Computed values

[PBEsol] CrMo2WPt4Pd4 (space group Pmm2): mean distance from Cr to its 12 nearest neighbours = 2.720 Å